{"compound": "monoclinic hafnia", "system": "magnesium incorporated on the hafnium sublattice paired with a lithium interstitial defect", "method": "DFT (r2SCAN)", "metastable transition level above valence band (0/-1) [eV]": 0.12}